## zinc-blende InAs (space group F-43m), Ti incorporated on the In sublattice, μi = μi(pure element) for every species
r²SCAN+rVV10 with HSE06 band edges results
remark: not checked against measurements
energy of defect formation with the Fermi level at the gap centre: -0.24 eV
ground-state defect charge for EF − EV = Eg/2: 1 e

## Si2ON2 (space group Cmc21), Ag in an interstitial position, μi = μi(pure element) for every species
HSE06 hybrid DFT results
remark: a lower state may be missing; not checked against measurements
energy of defect formation with the Fermi level at the gap centre: 2.60 eV
ground-state defect charge for EF − EV = Eg/2: 1 e
energy of formation for net charge +1 with the electron chemical potential at the VBM: -0.70 eV
energy of formation for net charge -1 with the electron chemical potential at the VBM: 9.27 eV